formula, symmetry, system, theory, remark, result, experiment
Sr2ZnO3, C2/c, -, HSE06 hybrid DFT, -, computed energy gap 4.2 eV, -
columbite-type CaNb2O6, -, -, r2SCAN meta-GGA, -, theoretical density 4.72 g/cm3; formation energy with respect to competing phases -34 meV per atom; atomisation energy per atom 6.68 eV per atom, "density = 4.7 g/cm³ (orthorhombic, single crystal, directly measured, not X-ray, direct density measurement)"
MgPt6Cu, Fm-3m, (110) face, r2SCAN meta-GGA, -, WF 4.9 eV, -
UTaO5, P2221, -, r2SCAN meta-GGA, -, theoretical density 8.42 g/cm3; formation energy with respect to competing phases 20 meV per atom; atomisation energy per atom 7.26 eV per atom, -
KMgAs, P4/nmm, -, r2SCAN+rVV10, -, enthalpy of formation -0.9 eV per atom, -
ScNb31N32, Pm-3m, (100) face, DFT (PBEsol), perhaps lowered by a distortion, γ_surf 1.3 J m⁻², -
Sc2Zr3Ge4, P41212, (100) face, r2SCAN meta-GGA, -, WF 3.9 eV, -
RaCa3Ti4O12, I4mm, (100) face, r2SCAN+rVV10, from the mean of two faces 2.6 eV apart; about 1.2 eV more on a face of like energy; a learned potential puts a cut that couldn't be used 0.12 J/m² lower, semilocal electron affinity χ = E_vac − EC 2.49 eV; VBM depth below vacuum (semi-local functional) 5.08 eV, -